First-principles data

| Crystal | Space group | experiment | Functional | ΔHf [eV/atom] |
|---|---|---|---|---|
| Ca2CuO2Cl | R-3m | - | optB86b-vdW | -2.40 |
| MgCd2Te3 | Imm2 | - | r2SCAN meta-GGA | -0.73 |
| LuInO3 | P63cm | - | r2SCANh | -2.84 |
| Ag2In2SiSe6 | Cc | - | r2SCAN+rVV10 | -0.52 |
| CsCuSe2 | Pmmm | - | r2SCAN meta-GGA | -0.68 |
| Cu2SnO3 | Cmc21 | - | r2SCAN meta-GGA | -0.87 |
| NaCuZrSe3 | Pnma | - | r2SCAN meta-GGA | -1.25 |
| RhSbAs | P21/c | - | r2SCAN+rVV10 | -0.57 |
| orthorhombic SrNbO3 | - | - | r2SCAN meta-GGA | -3.10 |
| CsVTeO6 | Imma | - | r2SCAN meta-GGA | -1.86 |
| CoSn | P6/mmm | formation enthalpy -7 kcal/mol (298 K) | r2SCAN meta-GGA | 0.05 |
| Sc4GaS3 | I4/mmm | - | r2SCAN meta-GGA | -1.75 |
| Li2Tl2GeTe4 | Ibam | - | r2SCAN+rVV10 | -0.53 |
| RuP3 | P-1 | - | HSE06 hybrid DFT | -0.71 |
| ZrSiTe | P4/nmm | - | rev-vdW-DF2 | -0.83 |
| GdV2O4 | Pnma | - | HSE06 hybrid DFT | -2.95 |
| HfH2S | R3m | - | r2SCAN+rVV10 | -1.03 |
| Y4Ti3SnO14 | R-3m | - | HSE06 hybrid DFT | -3.29 |
| Sn3WO6 | R3 | - | r2SCAN meta-GGA | -1.69 |
| Nd2Si2O7 | C2/m | - | r2SCAN meta-GGA | -3.40 |
| LiPbP3O9 | P-1 | - | r2SCANh | -2.30 |
| NaCrO(AsO4) | C2/c | - | r2SCAN+U | -1.88 |
| Ti3B4 | Immm | - | r2SCAN meta-GGA | -0.99 |
| inverse perovskite Ti3AlN | - | - | r2SCAN meta-GGA | -1.03 |